DFT results

Q: What does r2SCAN+U give for RbK4Np3O12 in I4/mmm, no. 139?
A: The energy above hull is 38 meV/atom and the density is 5.63 g/cm³.

Q: What does r2SCAN+rVV10 give for BaAgZnSb2 in I-4m2, no. 119?
A: The volume is 27.1 Å³ per atom.